## iron diarsenide (FeAs2), film with its surfaces parallel to the (100) planes, thickness of about 10 Å, with substitution of the outermost As by P
DFT (LDA) results
work function Φ: 5.0 eV

## Hg2ZnS2Se in P3m1, (11-20) surface, 8.3 Å film
Stillinger-Weber (force field) results
surface formation energy: 0.7 J m-2

## rhombohedral Ti3N2 in R-3c, No. 167, carbon substitutional on nitrogen, x_C = 12.5%
DFT (r2SCAN) results
D(E) averaged from about 0.4 eV below to about 0.4 eV above E_F: 0.530 states/eV per atom

## Si3GeSn2 in P3m1
DFT (PBE) results
cell volume per atom: 26 Å³/atom

## tetragonal MgScSe2I in I-4m2, No. 119
MACE-MPA-0 (machine-learned potential) results
remark: without LO-TO splitting
ω_max(Γ): 277 cm^-1

## trigonal TaNbC (11-20) surface in P3m1, No. 156, slab thickness = 7.8 Å
DFT (PBEsol) results
D(E) averaged from about 0.2 eV below to about 0.2 eV above E_F: 0.629 states/eV per atom

## monoclinic MgCdZn2O4 in Pm, No. 6, nitrogen substitutional on oxygen (next to 1 Cd, 2 Mg and 1 Zn), substitution level 1/16
rev-vdW-DF2+U results
cell spin magnetic moment: 0.999 μB
max. atomic spin moment m_s: 0.413 μB

## InAl2SbAs2 in Imm2, (100) surface, 8.4 Å film
DFT (r2SCAN) results
surface formation energy: 0.6 J m-2